a mean-field microkinetic model on rev-vdW-DF2 (worse than guessing on published processes) predicts that Ru thermal ALD process Ru(EtCp)2/O2 on Ru(10-15) (doses: 10 Pa for 2 s then 100 Pa for 10 s, with 5 s purges) (remark: this model missed its lab check; every site acts as a step edge in the model; the precursor already loosens a ligand as it lands; the model has no sink for the precursor's carbon, so any that stays limits growth; no sign that the precursor is stable; saturation is unsure, as dense layers rebuild the surface; the precursor may go on decomposing, so the real window may end far lower; the film may be impure) has a highest temperature of the ALD window, scanned from 50 to 400 °C of 400 °C. a mean-field microkinetic model on rev-vdW-DF2 (worse than guessing on published processes) gives thermal ALD of Rh on Rh(111) from Rh(CH2CHCH2)(CO)2, then CH3CH2I, then H2 (doses: 10 Pa for 2 s then 100 Pa for 10 s then 100 Pa for 10 s, with 5 s purges) (remark: this model missed its lab check; the model has no sink for the precursor's carbon, so any that stays limits growth; no sign that the precursor is stable; the precursor may go on decomposing, so the real window may end far lower; the film may be impure; the window has gaps) a highest temperature of the ALD window, scanned from 50 to 400 °C of 250 °C.